According to rev-vdW-DF2, RuCl2(CO)3 adsorbed on Ru/Si-terminated CsCl-type RuSi(110) precovered with 6.2 CH3 per nm² (0.97 nm² of surface per periodic cell) (remark: the surface itself rearranges; the layer rearranges into a higher form than its reference, and a lower one may exist; an adsorbed state may be short-lived) has a shortest Ru-Si distance (adsorbate Ru, surface Si) of 2.42 Å, a shortest Ru(adsorbate)–Ru(surface) bond length of 2.85 Å, a shortest C-Ru distance (adsorbate C, surface Ru) of 2.08 Å, a shortest Cl-Si distance (adsorbate Cl, surface Si) of 2.57 Å, a shortest Cl-Ru distance (adsorbate Cl, surface Ru) of 2.57 Å and a r_max(Ru–C), adsorbate-internal bonds of 2.02 Å.